Simulation summary

wurtzite GaN (space group P63mc), B on Ga's site next to Fe on Ga's site, charge +1, spin 3, about C1 symmetry, nucleus: Ga with 4 N at 1.95 to 1.96 Å, 3.23 Å from the atom with the most spin / r2SCAN on HSE06 geometries (remark: a state with opposed spins is lower; not HSE06's ground state) / quadrupole coupling eQVzz/h of ⁶⁹Ga: -2.62 MHz / net spin on the atom (in its Voronoi cell): 0.011 electrons